Simulation summary

| Crystal | Space group | Case | Method | Remark | Result | observed |
|---|---|---|---|---|---|---|
| Al₄LaO₁₂Y₃ | Im3̄m | - | PBEsol | - | hole effective mass (harmonic mean over directions) 0.768 m₀; maximum zone-centre vibrational frequency of the computational cell 804.1 cm-1 | - |
| ordered Sn₀.₅Ge₀.₅PbSe₂ | P4/mmm | - | LDA | - | ΘD (elastic) 244.8 K | - |
| ordered PbTe₀.₅S₀.₅ | P4/mmm | - | MACE-MPA-0 (machine-learned potential) | - | PbTe–PbS mixing energy (Fm3̄m endmembers as reference) 79.63 meV atom⁻¹ | - |
| HfSe₆TaZr | Cm | - | PBE+D3(BJ) | - | average layer-to-layer distance 6.066 angstrom | - |
| BrCoS | Pmmn | 2D slab, 1 ML | WC | - | calculated energy band gap 0.00 eV | - |
| Hf₃SSe₅ | - | 2D slab | PBE | doubtful: the cell and its end members may not have kept one structure | ΔE_mix vs. isostructural 2D HfS₂ and 2D HfSe₂ -0.101 meV atom⁻¹ | - |
| In₃MgPt₂ | R3m | neutral Mg vacancy (VMg), 24 atoms per supercell, pure elements as reference | PBEsol | doubtful: it includes the strain energy of another functional's geometry | energy of formation 2.42 eV | - |
| Cl₃K₂Na | P3̄m1 | neutral K self-interstitial (Kᵢ), 24-atom supercell under -1.2% (0001) biaxial strain ({111} of the parent cubic lattice), pure-element chemical potentials | SevenNet-l3i5 (machine-learned potential) | - | energy of formation -0.56 eV | - |
| BiCuOSe | P4/nmm | (100) slab, slab thickness = 4.0 Å | PBEsol | - | calculated lowest direct bandgap 0.464 eV | - |
| HfPdAl | F-43m | (110) surface, 10.9 Å film | AM05 | - | mean density of states in a window of roughly ±0.2 eV centred on EF 1.147 states/eV per atom | - |
| 3R-AgCrO₂ | - | substitutional Pb on the Ag site (PbAg), 1 in every 7 substituted | PBEsol | not the ground state; doubtful: the moment doesn't fit the electron count, so bands are partly filled on this k-mesh | total magnetic moment per cell 19.74 Bohr magnetons; max. atomic spin moment ms 2.324 Bohr magnetons | - |
| zincblende GaN | F4̄3m | - | PBE0@PBE | - | calculated energy band gap 3.67 eV | band gap 3.3 eV (zincblende, 0 K) |